Simulation summary

VNiSi (F-43m), (110) surface, 5.8 Å film; DFT (PBE) (remark: doubtful); near-Fermi-level density of states (DOS, window half-width ≈ 0.2 eV) 0.579 states/eV per atom; spin polarization near the Fermi level -5.12 %